We ran r2SCAN+D3(BJ) on Te substituting for Se (site 1 of 3) in Ge2SSe3 [Cm] (1 in 18) and found that its lattice constant a is 11.13 Å, its lattice constant b is 6.073 Å, its lattice constant c is 6.178 Å, its mean distance from the doped site to its 2 nearest neighbours is 2.566 Å and its change in volume per atom is 1.246 %.